First-principles data

Within the relaxation of a second structure type (r²SCAN+rVV10), HgInTe₂ [R3̄m] is found to have a DFT bandgap difference (chalcopyrite minus original structure) of 0.00 eV and a volumetric change ΔV/V upon conversion to the chalcopyrite-type phase of 33.3 %.

Within the relaxation of a second structure type (r²SCAN), Mg₂NBr [R3̄m] is found to have a DFT bandgap difference (chalcopyrite minus original structure) of -0.30 eV and a volumetric change ΔV/V upon conversion to the chalcopyrite-type phase of 25.5 %.